Calculated properties

With DFT-PBEsol, we obtain for Na substituting for Zr (next to 4 Nb, 4 Zn and 6 Zr) in Zr4NbZn3 in P4/mmm (25% Na) a mean distance from the doped site to its 14 nearest neighbours of 3.340 Å and a change in volume per atom of 3.488 %.

Calculations on Al incorporated on the In sublattice in Au$_4$Zn$_3$In in Pmma, #51 (1 in 4) with DFT-PBEsol yield a mean distance from the doped site to its 14 nearest neighbours of 2.926 Å and a change in volume per atom of -1.300 %.

With DFT-r2SCAN, we obtain for Mg incorporated on the Nb sublattice in A15 Nb$_3$Ge in Pm-3n, #223 (16.7% Mg) a mean distance from the doped site to its 14 nearest neighbours of 3.019 Å and a change in volume per atom of 1.321 %.